Simulation summary

vaterite LuBO3 [C2/c] by r²SCAN -> G-modulus 109 GPa, modulus of elasticity 275 GPa
ZrSi2-type HfGe2 by r²SCAN -> G-modulus 75 GPa, modulus of elasticity 187 GPa